protonolysis reaction Si(CH<sub>3</sub>)<sub>4</sub>(g) + PH<sub>3</sub>(g) → CH<sub>3</sub>Si(CH<sub>3</sub>)<sub>2</sub>PH<sub>2</sub>(g) + CH<sub>4</sub>(g) / CCSD(T)//ωB97X-D3(BJ) / reaction enthalpy at 298 K -21.2 kJ/mol
SiF<sub>4</sub> + BCl<sub>3</sub> → SiClF<sub>3</sub> + BCl<sub>2</sub>F (gas-phase ligand exchange) / PW6B95-D3(BJ)//ωB97X-D3(BJ) (remark: not checked against measurements) / reaction enthalpy at 298 K -6.6 kJ/mol
gas-phase oxidative addition NbCp(CO)3 + SiH2Cl2 → Nb(SiH2Cl)CpCl(CO)3 / PBE0-D3(BJ)//ωB97X-D3(BJ) (remark: the same calculation in ωB97M-V missed its lab check on transition metals' reaction enthalpies) / reaction enthalpy at 298 K -99.6 kJ/mol
gas-phase insertion Mo((CH3)3CN)2Cl2 + SiF2 → Mo((CH3)3CN)2(SiClF2)Cl / ωB97M-V//ωB97X-D3(BJ) (remark: this method missed its lab check on transition metals' reaction enthalpies) / reaction enthalpy at 298 K -148.1 kJ/mol / Gibbs energy of reaction at 100 °C and 1 bar -81.0 kJ/mol / Gibbs energy of reaction at 200 °C and 1 bar -62.3 kJ/mol / Gibbs energy of reaction at 300 °C and 1 bar -43.7 kJ/mol / Gibbs energy of reaction at 400 °C and 1 bar -25.3 kJ/mol
gas-phase reaction of MeCpPtMe3 with SiCl<sub>4</sub> to give MeCpPtMe2Cl and SiCl<sub>3</sub>CH<sub>3</sub> / PBE0-D3(BJ)//ωB97X-D3(BJ) (remark: not checked against measurements) / reaction enthalpy at 298 K -8.3 kJ/mol
gas-phase protolysis SiH3N(CH3)2 + (CH3)3CNH2 → SiH2(N(CH3)2)(NHC(CH3)3) + H2 / PW6B95-D3(BJ)//ωB97X-D3(BJ) / reaction enthalpy at 298 K -61.1 kJ/mol
gas-phase ligand exchange Mo((CH3)3CN)2(N(CH3)2)2 + SiH2Cl2 → Mo((CH3)3CN)2(N(CH3)2)Cl + SiH2ClN(CH3)2 / PW6B95-D3(BJ)//ωB97X-D3(BJ) (remark: not checked against measurements) / reaction enthalpy at 298 K -57.9 kJ/mol
gas-phase reaction Hf(CH3O)(MeCp)2(CH3) + cyclo[CH2SiH2CH2SiH2] → Hf(CH2SiH2CH2SiH2OCH3)(MeCp)2(CH3), second reactant: a molecular model of a carbosilane ring of two Si; surface modeled: a low-k organosilicate / PBE0-D3(BJ)//ωB97X-D3(BJ) (remark: not checked against measurements) / reaction enthalpy at 298 K -44.5 kJ/mol
gas-phase reaction Ru(dmpd)2 + SiH(NH2)3 → RuH(dmpd) + Si(NH2)3(CH(C(CH2)(CH3))2), second reactant: a molecular model of a hydride on nitride; surface modeled: silicon nitride; dmpd: 2,4-dimethylpentadienyl / r2SCAN-D4//ωB97X-D3(BJ) (remark: not checked against measurements) / reaction enthalpy at 298 K 243.4 kJ/mol
protonolysis reaction SnCl<sub>2</sub>I<sub>2</sub>(g) + HI(g) → SnClI<sub>3</sub>(g) + HCl(g) / ωB97M-V//ωB97X-D3(BJ) / reaction enthalpy at 298 K -19.8 kJ/mol / Gibbs energy of reaction at 100 °C and 1 bar -16.2 kJ/mol / Gibbs energy of reaction at 200 °C and 1 bar -15.0 kJ/mol / Gibbs energy of reaction at 300 °C and 1 bar -13.7 kJ/mol / Gibbs energy of reaction at 400 °C and 1 bar -12.3 kJ/mol
protonolysis reaction MoBr<sub>4</sub>(g) + N<sub>2</sub>H<sub>4</sub>(g) → Mo(NH<sub>2</sub>NH)Br<sub>3</sub>(g) + HBr(g) / ωB97M-V//ωB97X-D3(BJ) (remark: this method missed its lab check on transition metals' reaction enthalpies) / reaction enthalpy at 298 K -12.1 kJ/mol / Gibbs energy of reaction at 100 °C and 1 bar -12.2 kJ/mol / Gibbs energy of reaction at 200 °C and 1 bar -13.0 kJ/mol / Gibbs energy of reaction at 300 °C and 1 bar -14.1 kJ/mol / Gibbs energy of reaction at 400 °C and 1 bar -15.4 kJ/mol
gas-phase ligand-exchange reaction Sn(N(CH<sub>3</sub>)<sub>2</sub>)4 + Al(CH<sub>3</sub>)<sub>3</sub> → Sn(N(CH<sub>3</sub>)<sub>2</sub>)3(CH<sub>3</sub>) + Al(N(CH<sub>3</sub>)<sub>2</sub>)(CH<sub>3</sub>)<sub>2</sub> / PBE0-D3(BJ)//ωB97X-D3(BJ) (remark: not checked against measurements) / reaction enthalpy at 298 K -81.1 kJ/mol
gas-phase OA reaction Ir(hfac)(CO) + CH<sub>3</sub>CH<sub>2</sub>I ⟶ Ir(C<sub>2</sub>H<sub>5</sub>)(hfac)I(CO), hfac: hexafluoroacetylacetonate / PBE0-D3(BJ)//ωB97X-D3(BJ) (remark: the same calculation in ωB97M-V missed its lab check on transition metals' reaction enthalpies) / reaction enthalpy at 298 K -239.5 kJ/mol
silyl-transfer reaction Ga(CH<sub>3</sub>)<sub>3</sub> + Si<sub>2</sub>Cl<sub>6</sub> → Ga(SiCl<sub>3</sub>)(CH<sub>3</sub>)<sub>2</sub> + SiCl<sub>3</sub>CH<sub>3</sub> in the gas phase / ωB97M-V//ωB97X-D3(BJ) (remark: not checked against measurements) / reaction enthalpy at 298 K -60.8 kJ/mol / Gibbs energy of reaction at 100 °C and 1 bar -69.0 kJ/mol / Gibbs energy of reaction at 200 °C and 1 bar -71.6 kJ/mol / Gibbs energy of reaction at 300 °C and 1 bar -74.3 kJ/mol / Gibbs energy of reaction at 400 °C and 1 bar -77.1 kJ/mol
gas-phase ligand exchange InF3 + Si(CH3)3(N(CH3)2) → In(N(CH3)2)F2 + SiF(CH3)3 / ωB97M-V//ωB97X-D3(BJ) (remark: not checked against measurements) / reaction enthalpy at 298 K -67.6 kJ/mol / Gibbs energy of reaction at 100 °C and 1 bar -69.0 kJ/mol / Gibbs energy of reaction at 200 °C and 1 bar -69.0 kJ/mol / Gibbs energy of reaction at 300 °C and 1 bar -68.9 kJ/mol / Gibbs energy of reaction at 400 °C and 1 bar -68.8 kJ/mol
gas-phase ligand transfer Sn(N(CH<sub>3</sub>)<sub>2</sub>)4 + Si<sub>2</sub>H<sub>6</sub> -> SnH(N(CH<sub>3</sub>)<sub>2</sub>)3 + CH<sub>3</sub>N(CH<sub>3</sub>)SiH<sub>2</sub>SiH<sub>3</sub> / PW6B95-D3(BJ)//ωB97X-D3(BJ) (remark: not checked against measurements) / reaction enthalpy at 298 K -38.2 kJ/mol